Au2AgIn (P-6m2) | DFT-PBE | density of states within about 0.2 eV of the Fermi level 0.255 states/eV per atom | mean Fermi velocity 10.26 10⁵ m/s
HfZrO4 (P-4m2, #115), +1.6% [110] uniaxial strain, lateral dimensions fixed | WC (remark: doubtful) | hole mass (harmonic mean over directions) 1.553 m_e
Ge3Si (P-3m1, #164) | DFT (LDA) | lattice constant a 3.925 Å | lattice constant c 12.94 Å | density 4.732 g/cm³ | mean distance to the nearest neighbour 2.402 Å | shortest distance from Ge to its first shell of neighbours 2.396 Å | longest distance from Ge to its first shell of neighbours 2.448 Å
FeAs4 (C2/c, #15), under biaxial strain of +4.5% in the (100) plane, other dimensions fixed | DFT-PBEsol | mean distance to the nearest neighbour 2.384 Å | shortest distance from As to its first shell of neighbours 2.362 Å | longest distance from As to its first shell of neighbours 2.654 Å
GaAl2PAs2 (P3m1, #156), -1.5% [0001] uniaxial strain | DFT-PBE (remark: doubtful) | static dielectric constant 12.3
Al2SeS (Pmn21), +1.6% uniaxial strain along [100] | DFT-PBEsol | energy relative to the unstrained cell 1.426 meV/atom | uniaxial stress, positive in tension 1.254 GPa
Fe2O3 (R-3c, #167), ε_biax = +1.5% in the (10-10) plane | DFT-PBEsol | lattice constant c 13.41 Å | density 6.209 g/cm³ | mean distance to the nearest neighbour 1.873 Å | shortest distance from O to its first shell of neighbours 1.869 Å | longest distance from O to its first shell of neighbours 1.956 Å | strain normal to the (10-10) plane -2.048 % [experiment: unstrained Fe2O3 (hematite, R-3c): density 5.27 g/cm³ (X-ray)]
PbHg3S4 (R3m, #160) | DFT-PBE | theoretical smallest direct gap 0.292 eV
ZnSnN2 (R3m, #160) | DFT-r2SCAN | volume 13.6 Å³ per atom
ZnInGaO4 (R3m, #160) | SevenNet-l3i5 (machine-learned potential) | volume 12.2 Å³ per atom
ZrGeO4 (Cmmm, #65) | DFT-PBE | theoretical smallest direct gap 1.420 eV
CaCH2O3Cl (C2/m, #12), ε_biax = -2% in the (001) plane | HSE06@PBE | theoretical smallest direct gap 5.191 eV
cubic Li2S, ε_biax = +1% in the (001) plane | AM05 | lowest optical phonon at the zone centre (negative if imaginary) 313.5 cm⁻¹ | mean electronic relative permittivity 3.859 | long-wavelength refractive index (mean over directions) 1.964 | birefringence (extraordinary less ordinary index) -0.003
TiNbN2 (C2/m, #12), -1.5% [010] uniaxial strain | vdW-DF-cx | density of states within about 0.2 eV of the Fermi level 0.427 states/eV per atom
MgYLuO4 (I4mm, #107) | DFT-PBEsol | density 7.272 g/cm³ | mean distance to the nearest neighbour 1.998 Å | lattice constant a 3.733 Å | lattice constant c 11.54 Å | mean distance from the Y site to its first shell of neighbours 2.101 Å
SnGe9 (Imm2), -2% biaxial strain in the (100) plane | DFT-r2SCAN | volume 23.2 Å³ per atom
LiCdBi (F-43m) | DFT-PBEsol | shear modulus (Hill average) 18.08 GPa | Young's modulus (Hill average) 46.79 GPa | elastic constant C11 55.10 GPa | elastic constant C12 29.30 GPa | elastic constant C44 22.66 GPa | Poisson's ratio (Hill average) 0.294
wurtzite LiF | DFT-PBE | bulk modulus 52 GPa [experiment: LiF (rocksalt, Fm-3m): bulk modulus 70 GPa (adiabatic)]
LuIn2Al (P4/mmm, #123), lattice parameters set to LuIn2Ga values | DFT-PBE (remark: doubtful: the k-mesh, or the interpolation on it, may be too coarse) | density of states within about 0.2 eV of the Fermi level 0.456 states/eV per atom | mean Fermi velocity 6.580 10⁵ m/s
Hg2GeSe4 (I-4), +1.5% biaxial strain in the (100) plane, other dimensions held | DFT-r2SCAN | mean distance to the nearest neighbour 2.480 Å | shortest distance from Ge to its first shell of neighbours 2.387 Å | longest distance from Ge to its first shell of neighbours 2.389 Å
CdSiMoO6 (P312, #149) | DFT (LDA) (remark: doubtful) | hole mass (harmonic mean over directions) 1.150 m_e
rutile NbO2, at p = 3 GPa | r2SCAN+rVV10 | density of states within about 0.2 eV of the Fermi level 0.446 states/eV per atom
Zr2V3Pb3Si (P-62m, #189) | DFT-PBE | net magnetic moment 0.00 μB per atom
PbSiO3 (Pm-3m, #221), under biaxial strain of +1.6% in the (111) plane, other dimensions fixed | DFT-PBE | mean electronic relative permittivity 6.014 | long-wavelength refractive index (mean over directions) 2.452 | birefringence (extraordinary less ordinary index) 0.001 [experiment: unstrained PbSiO3 (alamosite, P2/c): size of the birefringence 0.021 (single crystal, at 589 nm); unstrained PbSiO3 (monoclinic): refractive index 1.961 (at 589 nm, anisotropic crystal)]